Computed values

According to PBEsol, TaReS$_2$Te$_2$(110) surface (Imm2, #44) (t$_{film}$ = 10.2 Å) has a calculated band gap of 0.00 eV.
When Si0.5Ge0.5 (alloy, amorphous) is measured, the optical gap is 1.43 eV (film, hydrogenated a-Si,Ge:H, about 50 at.% Ge, magnetron sputtered, Tauc plot). At the PBEsol level, SiGe(001) surface (C2/c, #15) (13.9 Å film with H-terminated surfaces) shows a calculated band gap of 0.89 eV.
According to PBE+D3(BJ), a 2D sheet of In$_2$SeS (P6$_3$mc, #186) (1 ML) has a cleavage energy of 0.29 J/m².
At the LAK level, a 2D sheet of Sb$_2$SeTe$_2$ (R3m, #160) (2 layers thick) (remark: doubtful) shows an electron affinity of 3.79 eV.
At the LDA (VWN) level, NaTl-type LiCd(111) surface (t$_{film}$ = 3.8 Å) shows a calculated band gap of 0.00 eV.
At the MACE-MPA-0 (machine-learned potential) level, neutral antisite magnesium on the zinc sublattice (site 2 of 2) in MgCdZn$_2$O$_4$ (P3m1, #156) (32-atom supercell, elemental reference states) shows a formation energy of -2.44 eV.
Experimentally, the (001) surface of MgO (Fm-3m) has a surface energy of 1.2 J/m² (rock-salt, (001) face). According to LDA, the (001) surface of MgO (Fm-3m) (12.7 Å film) (remark: doubtful: it includes the strain energy of another functional's geometry) has a surface energy of 1.24 J/m².
At the vdW-DF-cx level, a sheet of Ge2SeTe (P21/m) (1 layer) shows an electron affinity of 3.72 eV.
According to HSE06, BiSbS2I2 (Pmn21) has a calculated band gap of 2.30 eV.
According to PBE, bismuth incorporated on the tin sublattice in MgZnSnO$_4$ (Imma, #74) (1/4 substitution) (remark: doubtful) has a net spin moment of the cell of 0.201 μB and a largest spin moment on one atom of 0.038 μB.
According to PBE, the (010) surface of Cu2ClBr (Pmc21) (19.9 Å film) (remark: doubtful: it includes the strain energy of another functional's geometry) has a surface energy of -0.16 J/m².
At the MS2 level, a 2D sheet of TaMoSe$_4$ (Cm, #8) (2 layers thick) (remark: doubtful: it includes the strain energy of another functional's geometry) shows a cleavage energy of 0.00 J/m².